DFT results

At the PBEsol+DMFT level, Ni₄ZnO₅ [C2/m] (remark: not the ground state) shows a largest lasting moment of a d shell in the paramagnet of 1.888 μB and a largest instantaneous moment of a d shell of 1.916 μB.
According to PBEsol+DMFT, the (010) surface of CoPt6Ni5 [Cmmm] (5.7 Å film) has a largest lasting moment of a d shell in the paramagnet of 1.725 μB and a largest instantaneous moment of a d shell of 1.958 μB.
According to PBEsol+DMFT, a (100) film of Rh2CoSe6 (about 9 Å thick (on the ordered crystal's own axes), with Te for the outermost Se) has a largest lasting moment of a d shell in the paramagnet of 0.185 μB, a largest instantaneous moment of a d shell of 1.395 μB and a mass enhancement of the quasiparticles of 1.201.
At the PBEsol+DMFT level, Ti at the Al position in L21 Co₂FeAl (substituted fraction x = 1/8) shows a largest lasting moment of a d shell in the paramagnet of 2.589 μB and a largest instantaneous moment of a d shell of 2.787 μB.
According to PBEsol+DMFT, Al at the In position in La₃RhPt₂In₃ [P31m] (substituted fraction x = 1/9) has a largest lasting moment of a d shell in the paramagnet of 0.040 μB and a largest instantaneous moment of a d shell of 1.170 μB.
At the PBEsol+DMFT level, MnFe₈(110) surface [I4/mmm] (5.9 Å slab) shows a largest lasting moment of a d shell in the paramagnet of 2.111 μB and a largest instantaneous moment of a d shell of 2.588 μB.
At the PBEsol+DMFT level, WCr₂ [I4/mmm] shows a largest lasting moment of a d shell in the paramagnet of 0.148 μB, a largest instantaneous moment of a d shell of 1.888 μB and a mass enhancement of the quasiparticles of 1.183.
At the PBEsol+DMFT level, CdPtRh₂O₆ [Cmmm] shows a largest lasting moment of a d shell in the paramagnet of 0.174 μB and a largest instantaneous moment of a d shell of 1.212 μB.